First-principles data

DFT-r2SCAN gives Zr$_2$FeIr (space group P4/mmm) a nearest-neighbour bond length d(Zr–Fe) of 2.78 angstrom and a nearest-neighbour bond length d(Zr–Ir) of 2.85 angstrom.
r2SCAN+rVV10 gives C$_8$H$_{20}$N$_{10}$Ni (space group P2$_1$/c) a conduction-band density-of-states effective mass of 25 m_e, a 300 K effective density of conduction-band states N$_C$ of 3.2e+21 cm^-3, an energy separation to the next conduction band of 0.00 eV, an effective hole mass of 14 m_e, a hole DOS mass m$_{dh}$ of 11 m_e and an effective density of states at the valence band edge at room temperature of 9.1e+20 cm^-3.
DFT-r2SCAN predicts that Ni$_3$Sb$_2$ (space group Ibam) has an average net Bader charge per Ni atom of -0.14 e and an average net Bader charge per Sb atom of 0.20 e.
r2SCAN+U predicts that PbFeMo$_2$O$_8$ (space group C2/m) has an average net Bader charge per Pb atom of 1.55 e, an average net Bader charge per Fe atom of 1.60 e, an average net Bader charge per Mo atom of 2.75 e and an average net Bader charge per O atom of -1.08 e.